Crystal & System & Method & Remark & log10 of the reactive sticking probability at 300 °C, assuming no blocking by the layer \\
\hline
reaction Al(CH3CH(CH2)CH3)3* → Al(CH3CH(CH2)CH3)2* + CH3CH(CH2)CH3* on Al-terminated θ-CuAl2(001) precovered with 2.7 CH3CH(CH2)CH3 per nm² & cell cross-section 1.83 nm^2 & harmonic transition-state theory on r²SCAN+rVV10//rev-vdW-DF2 & the same calculation in rev-vdW-DF2 missed its lab check on clean surfaces' barriers; the layer rearranges into a higher form than its reference, and a lower one may exist; the search may have missed a lower arrangement of the layer; no saddle, as the path falls straight to the products; may be too fast, as any rise to the separated fragments isn't counted & 0.0 \\
loss of one H atom from adsorbed HCOOH to the Mo(110) surface, leaving HCOO* and H*, at a chlorine precoverage of 5.3 atoms per nm² & cell cross-section 1.12 nm^2 & harmonic transition-state theory on RPBE//rev-vdW-DF2 & the barrier may be too high, as the path starts above the reactants' lowest state; the layer rearranges into a higher form than its reference, and a lower one may exist; any barrier to entering the layer is left out & -6.2 \\
the reaction Ru(acac)2(CO)2* → Ru(CH3C(O)CHC(CH2)O)(acac)(CO)2* + H* on Ru(0001) precovered with 5.0 H per nm² & 1.59 nm² cell, acac: acetylacetonate & harmonic transition-state theory on rev-vdW-DF2 & this method missed its lab check on clean surfaces' barriers; the search may have missed a lower arrangement of the layer; any barrier to entering the layer is left out; may be too fast, as any rise to the separated fragments isn't counted & 0.0 \\
(CH₃)₂NNH₂(ads) → N(CH₃)₂(ads) + NH₂(ads) on F-covered Ir(111), initial F coverage 9.7 atoms nm⁻² & periodic surface cell of 1.03 square nanometres & harmonic transition-state theory on optB88-vdW//rev-vdW-DF2 & the same calculation in rev-vdW-DF2 missed its lab check on clean surfaces' barriers; the barrier may be too low, as DFT didn't follow the whole path; any barrier to entering the layer is left out & 0.0 \\